Calculated properties

[r²SCANh] AlSbTe [Pmc21, orthorhombic]: volume = 35 Å³/atom
[r²SCANh] LuSeF [P21/m, monoclinic]: volume = 20 Å³/atom
[r²SCAN+U] Fe3W3O8 [C2, monoclinic] (remark: the magnetic order is undecided): largest atomic moment = 3.47 μB, magnetisation = 0.00 T, lead of parallel spins over the best other order = -12 meV per magnetic atom
[r²SCAN] Gd4C2H2Se [R3m] (remark: the magnetic order is undecided): largest atomic moment = 6.96 μB, magnetisation = 1.08 T, lead of parallel spins over the best other order = -1 meV per magnetic atom
[r²SCAN] cobalt trifluoride (CoF3) [R-3c, rhombohedral]: largest atomic moment = 3.01 μB, magnetisation = 0.00 T; vs measured: ordered moment = 4.4 μB (for Co, 4.2 K)
[r²SCAN] BaB2O3F2 [P321, trigonal]: density = 4.71 g/cm³, cohesive energy = 6.24 eV/atom
[r²SCAN] ZrTiFe4 [P-3m1]: density = 7.09 g/cm³, energy above competing phases = 12 meV/atom, cohesive energy = 5.04 eV/atom, states at Fermi level = 0.54 per eV per atom
[r²SCAN] VN [P63/mmc]: energy of formation = -1.3 eV/atom; vs measured: VN (Fm-3m): formation enthalpy = -217.2 kJ/mol (298 K)